Calculated properties

| Compound | Space group | Theory | Calculated E_g [eV] |
|---|---|---|---|
| TaTiCr2N4 | Cm, No. 8 | r²SCAN | 0.00 |